When Co2HfSi2 (I4/mmm) is calculated with rSCAN, the density of states within about 0.4 eV of the Fermi level is 0.477 states/eV per atom.
We ran DFT-PBEsol on Cu3AsSe4 (I-42m) and found that its density of states within about 0.4 eV of the Fermi level is 0.477 states/eV per atom.
We ran PBE+D3(BJ) on an I atom occupying a Se lattice site (I_{Se}) (site 2 of 3) in Hf2Se3Te (P3m1) (substitution level 1/12) and found that its density of states within about 0.4 eV of the Fermi level is 0.252 states/eV per atom.
We ran DFT (LDA) on a neutral N-on-P antisite (N_{P}) in Ga2Al2N3P (Cm) (32-atom supercell) and found that its density of states within about 0.4 eV of the Fermi level is 0.028 states/eV per atom.